Calculations on the band of the antisymmetric C-H stretch of CH3 bonded to Si (6 modes per cell) at the reacting site before the step O-SiMe3* + SiH(NMe2)3 → O-SiH(NMe2)2* + SiMe3(NMe2) (earlier: SiMe3(NMe2) binds at O-H and loses NMe2 as HNMe2) on α-cristobalite SiO2(101) surface with 4.9 single silanol groups per nm² (cell covering 1.6 square nanometres) with GGA-PBEsol yield a mean internuclear distance r of the bonds taking part in the stretch of 1.104 angstrom.